DFT results

We ran r2SCAN on an Al_Y center in bixbyite yttria (charge 0, on the Y site with 6 O at 2.25 to 2.33 Å, atom: Y with 6 O at 2.22 to 2.45 Å, 3.9 Å from the defect) and found that its Bader charge of Y (ground state) is 2.20 e and its change in the Bader charge of Y (from the perfect crystal) is 0.00 e.